## Ti3Ni3PdAs4 in Pm
r2SCAN results
elastic constant (C44): 68.2 GPa
elastic constant (C55): 57.9 GPa
elastic constant (C66): 76.5 GPa
elastic constant (C15): 0.0 GPa
elastic constant (C25): 2.1 GPa
elastic constant (C35): 3.6 GPa

## Hf3PdPt2ZnIn2 in Amm2
r2SCAN results
elastic constant (C11): 197 GPa
elastic constant (C12): 106 GPa
elastic constant (C13): 121 GPa
elastic constant (C22): 251 GPa
elastic constant (C23): 114 GPa
elastic constant (C33): 256 GPa

## Pt5Cu5B2 in F-43m
r2SCAN results
elastic constant (C11): 286 GPa
elastic constant (C12): 189 GPa
elastic constant (C44): 52.3 GPa

## LiLa(CO3)2 in C2/c
r2SCAN results
elastic constant (C11): 148 GPa
elastic constant (C12): 84.1 GPa
elastic constant (C13): 74.7 GPa
elastic constant (C22): 144 GPa
elastic constant (C23): 77.5 GPa
elastic constant (C33): 141 GPa

## CoGa2Se4 in I-4
r2SCAN results
elastic constant (C16): 0.1 GPa

## CaY3Ga2 in Pmc21
r2SCAN results
elastic constant (C11): 100 GPa
elastic constant (C12): 43.7 GPa
elastic constant (C13): 33.8 GPa
elastic constant (C22): 84.0 GPa
elastic constant (C23): 33.9 GPa
elastic constant (C33): 60.0 GPa

## Sc2Ni3RhSi4 in P-4m2
r2SCAN results
elastic constant (C11): 259 GPa
elastic constant (C12): 101 GPa
elastic constant (C13): 136 GPa
elastic constant (C33): 250 GPa
elastic constant (C44): 82.4 GPa
elastic constant (C66): 89.6 GPa

## Ti3O4 in Fmm2
r²SCAN+U results
elastic constant (C11): 370 GPa
elastic constant (C12): 84.8 GPa
elastic constant (C13): 175 GPa
elastic constant (C22): 468 GPa
elastic constant (C23): 55.3 GPa
elastic constant (C33): 294 GPa

## CoVO4 in C2/m
r²SCAN+U results
elastic constant (C46): -4.4 GPa

## VMo2 in Cmcm
r2SCAN results
elastic constant (C11): 447 GPa
elastic constant (C12): 147 GPa
elastic constant (C13): 152 GPa
elastic constant (C22): 366 GPa
elastic constant (C23): 223 GPa
elastic constant (C33): 381 GPa

## La2Zn in I4/mmm
r2SCAN results
elastic constant (C11): 67.0 GPa
elastic constant (C12): 22.9 GPa
elastic constant (C13): 25.0 GPa
elastic constant (C33): 49.0 GPa
elastic constant (C44): 30.6 GPa
elastic constant (C66): 24.0 GPa

## La6Zn5Sn in Cmmm
r2SCAN results
elastic constant (C44): 29.8 GPa
elastic constant (C55): 33.2 GPa
elastic constant (C66): 11.3 GPa

## Ta4NbRu3 in P4/mmm
r2SCAN results
elastic constant (C11): 384 GPa
elastic constant (C12): 205 GPa
elastic constant (C13): 172 GPa
elastic constant (C33): 416 GPa
elastic constant (C44): 93.0 GPa
elastic constant (C66): 109 GPa

## TiPt7 in I4/mmm
r2SCAN results
elastic constant (C11): 340 GPa
elastic constant (C12): 230 GPa
elastic constant (C13): 213 GPa
elastic constant (C33): 348 GPa
elastic constant (C44): 101 GPa
elastic constant (C66): 118 GPa

## La3Ni2Sn4 in C2/m
r2SCAN results
elastic constant (C46): 4.1 GPa

## Ni5O6 in C2/m
r²SCAN+U results
elastic constant (C44): 84.0 GPa
elastic constant (C55): 99.7 GPa
elastic constant (C66): 80.6 GPa
elastic constant (C15): -0.7 GPa
elastic constant (C25): 22.2 GPa
elastic constant (C35): 13.5 GPa

## body-centered cubic V
r2SCAN results
elastic constant (C11): 280 GPa
elastic constant (C12): 151 GPa
elastic constant (C44): 16.9 GPa
expt.: C11 = 228.7 GPa (cubic, single crystal, 300 K), C12 = 119 GPa (cubic, single crystal, 293 K), C44 = 42.6 GPa (bcc, 298 K)

## V2Al in I4/mmm
r2SCAN results
elastic constant (C11): 190 GPa
elastic constant (C12): 99.1 GPa
elastic constant (C13): 80.8 GPa
elastic constant (C33): 236 GPa
elastic constant (C44): 120 GPa
elastic constant (C66): 127 GPa

## C14H26AuF6N10Ni2O4P in P-1
r²SCAN+rVV10 results
elastic constant (C45): 3.4 GPa
elastic constant (C46): -0.8 GPa
elastic constant (C56): -0.7 GPa

## MnCoRh2 in P4/mmm
r2SCAN results
elastic constant (C11): 323 GPa
elastic constant (C12): 104 GPa
elastic constant (C13): 148 GPa
elastic constant (C33): 279 GPa
elastic constant (C44): 121 GPa
elastic constant (C66): 60.7 GPa

## In6AsO12 in R-3
r2SCAN results
elastic constant (C15): 9.9 GPa

## C8H6Cl2CuN2 in C2/m
r²SCAN+rVV10 results
elastic constant (C11): 18.7 GPa
elastic constant (C12): 11.7 GPa
elastic constant (C13): 14.6 GPa
elastic constant (C22): 117 GPa
elastic constant (C23): 17.3 GPa
elastic constant (C33): 28.0 GPa

## Ti3TaC in C2/m
r2SCAN results
elastic constant (C11): 254 GPa
elastic constant (C12): 132 GPa
elastic constant (C13): 98.0 GPa
elastic constant (C22): 258 GPa
elastic constant (C23): 134 GPa
elastic constant (C33): 231 GPa

## Pb6LaO7Cl in C2/m
r²SCAN+rVV10 results
elastic constant (C44): 16.9 GPa
elastic constant (C55): 16.0 GPa
elastic constant (C66): 8.4 GPa
elastic constant (C15): -1.0 GPa
elastic constant (C25): -0.7 GPa
elastic constant (C35): 2.5 GPa

## Au2RuF8 in P-1
r²SCAN+rVV10 results
elastic constant (C24): 8.1 GPa
elastic constant (C25): -6.6 GPa
elastic constant (C26): -7.7 GPa
elastic constant (C34): -1.9 GPa
elastic constant (C35): 3.4 GPa
elastic constant (C36): 0.2 GPa

## Ba4In2Se2S5 in P4/mbm
r²SCAN+rVV10 results
elastic constant (C11): 60.6 GPa
elastic constant (C12): 27.5 GPa
elastic constant (C13): 22.6 GPa
elastic constant (C33): 83.0 GPa
elastic constant (C44): 14.8 GPa
elastic constant (C66): 25.2 GPa

## Zr2CuAuGa2 in P3m1
r2SCAN results
elastic constant (C11): 244 GPa
elastic constant (C12): 109 GPa
elastic constant (C13): 81.4 GPa
elastic constant (C33): 191 GPa
elastic constant (C44): 88.9 GPa
elastic constant (C14): 9.4 GPa

## ScCo3P2 in C2/m
r2SCAN results
elastic constant (C46): -2.5 GPa

## Ca3GeSi2O9 in P-1
r2SCAN results
elastic constant (C45): -0.6 GPa
elastic constant (C46): 1.5 GPa
elastic constant (C56): -0.6 GPa

## AgCuZrSe3 in P21/m
r2SCAN results
elastic constant (C11): 34.2 GPa
elastic constant (C12): 26.7 GPa
elastic constant (C13): 41.4 GPa
elastic constant (C22): 117 GPa
elastic constant (C23): 44.8 GPa
elastic constant (C33): 95.6 GPa

## Ti3Ir2Zn in P-3m1
r2SCAN results
remark: elastically unstable
elastic constant (C11): 288 GPa
elastic constant (C12): 171 GPa
elastic constant (C13): 112 GPa
elastic constant (C33): 204 GPa
elastic constant (C44): -34.9 GPa
elastic constant (C14): 5.4 GPa

## C16H4N4Cl4 in P-1
r²SCAN+rVV10 results
elastic constant (C24): 19.8 GPa
elastic constant (C25): 8.5 GPa
elastic constant (C26): 9.2 GPa
elastic constant (C34): 7.9 GPa
elastic constant (C35): 0.4 GPa
elastic constant (C36): 2.5 GPa